First-principles data

Crystal, Symmetry, Method, Formation energy from the elements [eV per atom]
GaBP2, No. 187, r2SCAN+rVV10, 0.40
Ba4Co3F14, No. 189, PBE+U, -3.38
Sn5Si3, No. 215, DFT (LDA), 0.13
TaW3Te8, No. 44, DFT (LDA), -0.07